[PBE+D3(BJ)] S3 Se1 Ta1 W1 in P3m1, No. 156, neutral Se vacancy (V(Se)), 24-atom supercell, referenced to the pure elements: E_f = 3.23 eV
[GGA-PBEsol] ordered Mg₀.₅Zn₀.₅O in R3̄m, No. 166, neutral interstitial F (Fᵢ), 28-atom supercell, referenced to the pure elements: E_f = 1.82 eV
[GGA-PBEsol] ordered Cd₀.₇₅Zn₀.₂₅S₀.₅Te₀.₅ in Cmm2, No. 35, neutral Cd vacancy (V(Cd)) (site 1 of 2), 32-atom supercell, referenced to the pure elements: E_f = 2.33 eV
[MACE-MPA-0 (machine-learned potential)] ordered In₀.₅Ga₀.₅S, neutral Ga vacancy (V(Ga)) in a sheet, 36-atom supercell, referenced to the pure elements: E_f = 2.14 eV
[r²SCAN] Ba1 Ir2 P2 in I4/mmm, No. 139, neutral Ir-on-P antisite (Ir(P)), 25-atom supercell, referenced to the pure elements (remark: doubtful: it includes the strain energy of another functional's geometry): E_f = 1.30 eV
[PET-OMat-S (machine-learned potential)] Ge2 Hf1 Sc2 Sr1 in I4mm, No. 107, neutral Sc-on-Sr antisite (Sc(Sr)), 30-atom supercell, referenced to the pure elements: E_f = -0.16 eV
[PBE+D4] Cd3 Se1 Te2 in P3m1, No. 156, neutral Te vacancy (V(Te)) (site 2 of 4), 36-atom supercell, referenced to the pure elements (remark: doubtful: it includes the strain energy of another functional's geometry): E_f = 2.34 eV
[GGA-PBE] Fe1 Sb3 in Im3̄, No. 204, neutral Sb vacancy (V(Sb)), Fe-rich environment, 32 atoms per supercell: E_f = 2.05 eV
[r2SCAN+D4] Na6Cl5Br in C2/m, neutral Cl vacancy (site 1 of 3), 36-atom cell, from the pure elements (remark: doubtful: it includes the strain energy of another functional's geometry): E_f = 5.08 eV
[RPBE] ordered Sc₀.₅Al₀.₅N in R3̄m, No. 166, neutral Al vacancy (V(Al)), 28-atom supercell, referenced to the pure elements (remark: doubtful: it includes the strain energy of another functional's geometry): E_f = 7.43 eV
[PET-OMAD-S (machine-learned potential)] Nb1 S7 Se1 W3 in P3m1, No. 156, neutral S-on-W antisite (S(W)) (site 3 of 3), 36-atom supercell, referenced to the pure elements (remark: doubtful: it includes the strain energy of another functional's geometry): E_f = 5.11 eV
[GGA-PBEsol] ordered Si₀.₅Ge₀.₅ in Imm2, No. 44, neutral Si vacancy (V(Si)) (site 4 of 5), Ge-rich environment, 50 atoms per supercell (remark: doubtful: it includes the strain energy of another functional's geometry): E_f = 3.27 eV
[PET-OMat-S (machine-learned potential)] Al2 C3 Zr5 in R3̄m, No. 166, neutral Zr vacancy (V(Zr)) (site 1 of 3), 30-atom supercell, referenced to the pure elements: E_f = 7.09 eV
[GGA-PBEsol] Nb1 S2, neutral S vacancy (V(S)) in a sheet, S-rich environment, 36 atoms per supercell: E_f = 1.87 eV
[r²SCAN] Ba1 O3 Ti1 in Pm, No. 6, neutral Ba vacancy (V(Ba)), 30-atom supercell, referenced to the pure elements (remark: doubtful: it includes the strain energy of another functional's geometry): E_f = 9.93 eV
[GGA-PBE] AgTaO3 in R-3c, neutral Ag-on-Ta antisite, 30-atom cell, from the pure elements: E_f = 11.38 eV
[LDA] Ga2PSb in R3m, neutral Ga vacancy (next to 1 P and 3 Sb), 32-atom cell, from the pure elements (remark: doubtful: it includes the strain energy of another functional's geometry): E_f = 1.63 eV
[r²SCAN] N5 Sc4 Y1 in I4/mmm, No. 139, neutral N vacancy (V(N)) (next to 5 Sc and 1 Y), 50-atom supercell, referenced to the pure elements: E_f = 3.72 eV
[SevenNet-0 (machine-learned potential)] ordered Cd₀.₆Hg₀.₄S₀.₈Se₀.₂ in Cm, No. 8, neutral S self-interstitial (Sᵢ), 30-atom supercell, referenced to the pure elements: E_f = 0.95 eV
[GGA-PBEsol] C1 N1 Zr2 in P4/mmm, No. 123, neutral N vacancy (V(N)), 32-atom supercell, referenced to the pure elements: E_f = 3.64 eV
[PBE+D3(BJ)] TiS2 in P-3m1, neutral Ti vacancy, 27-atom cell, Ti-rich: E_f = 7.31 eV
[r2SCAN+D4] Li2CuO2 in Immm, neutral Li-on-Cu antisite, 25-atom cell, from the pure elements (remark: doubtful: it includes the strain energy of another functional's geometry): E_f = -1.43 eV
[MACE-MPA-0+D3(BJ) (machine-learned potential)] Hg1 Se1 Te2 Zn2 in P3m1, No. 156, neutral Te-on-Hg antisite (Te(Hg)), 24-atom supercell, referenced to the pure elements: E_f = 1.44 eV
[MACE-MPA-0 (machine-learned potential)] wurtzite AlN in P6₃mc, No. 186, neutral Al vacancy (V(Al)), Al-rich environment, 36 atoms per supercell: E_f = 8.36 eV